Calculated properties

1T-tantalum disulfide [P-3m1], Na-on-Ta substitution, dopant: Na, 11.1%
functional: rVV10
mean density of states in a window of roughly ±0.4 eV centred on E_F: 0.380 states/eV per atom